DFT results

HgSbP (#8), uniaxial ε_[010] = +1.6%, ε$_{⊥}$ = 0
functional: rVV10
lowest optical phonon frequency at Γ (imaginary shown as negative): 25.58 cm-1

CoMn$_{3}$Ni$_{4}$ (#123), uniaxial strain ∥ [110]: +2.4%
functional: PBEsol+SOC
remark: not the ground state
magnetic moment: 0.99 Bohr magnetons per atom

BaSnTe2 (P4/mmm)
functional: DFT-PBEsol
cell volume per atom: 37.1 Å³/atom

La$_{2}$Au (#164)
functional: DFT-PBEsol
bulk modulus: 32 GPa